Calculated properties

When a C atom (in C2H6N; bonded to 3 H and N; C-N 1.42 Å) of the adsorbed product of the step Hf(NMe2)4 → Hf(NMe2)3* + NMe2* on pristine wurtzite ZnO(10-10) (coverage 0.75 per nm²) is calculated with PBEsol ΔSCF on r2SCAN+rVV10 geometries (remark: not checked against measurements; the product may have lower forms), the core-level C 1s binding-energy shift (relative to C bonded to 3 H and N in gaseous Hf(NMe2)4) is -0.64 eV.
When the gas-phase reaction BHI2 → BI2 + H is calculated with CCSD(T)//PBE0-D3(BJ) (remark: not checked against measurements), the bond dissociation enthalpy at 298 K is 421.6 kJ/mol.
When ordered ZrSb$_{0.5}$P$_{0.5}$ [P6$_{3}$/mmc, hexagonal] (r2SCAN structure) is calculated with r2SCAN + Boltzmann transport with a constant mean free path (remark: this method missed its lab check), the ordinary weak-field Hall coefficient at 295 K (negative if electron-like) (field along a) is -14.3 ×10⁻¹⁰ m³/C, the ordinary weak-field Hall coefficient at 295 K (negative if electron-like) (field along c) is -5.90 ×10⁻¹⁰ m³/C and the ordinary weak-field Hall coefficient at 295 K (negative if electron-like) (averaged over directions) is -11.5 ×10⁻¹⁰ m³/C.
When the elementary step SiCl$_{3}$* → SiCl$_{2}$* + Cl* on the Si-terminated (210) surface of TiSi (cell with b < c < a) is calculated with harmonic transition-state theory on rev-vdW-DF2 (remark: this method missed its lab check on barriers), the log10 of the forward rate constant in s⁻¹ (200 °C) is 11.6, the log10 of the forward rate constant in s⁻¹ (300 °C) is 11.8, the log10 of the forward rate constant in s⁻¹ (400 °C) is 12.0 and the log10 of the backward rate constant in s⁻¹ (300 °C, per site at unit coverages) is 10.2.